Computed values

[r2SCAN] Si substituting for Cu at the (211) twin boundary in θ-CuAl2, number of solute atoms per unit GB area = 1.36 nm⁻² (remark: not checked against measurements; may include another fault beside the boundary): ΔE_seg, most stable site, referenced to the like site in bulk CuAl2 (negative for binding) = -0.16 eV